Calculated properties

Hf5Zr2N2 (space group C2/m), boron incorporated on the nitrogen sublattice (BN), sublattice concentration 1/8 by r²SCAN+D3(BJ) (remark: doubtful: it includes the strain energy of another functional's geometry) => substitution energy 3.18 eV
Ta4CoP (space group I422), tellurium incorporated on the phosphorus sublattice (TeP), sublattice concentration 1/4 by LDA (remark: doubtful: it includes the strain energy of another functional's geometry) => substitution energy 3.52 eV